Calculated properties

Compound & Symmetry & Theory & Density of states within about 0.4 eV of the Fermi level [states/eV per atom] \\
\hline
rhombohedral VTaC$_2$ & R$\bar{3}$m, rhombohedral & DFT-LDA & 0.441 \\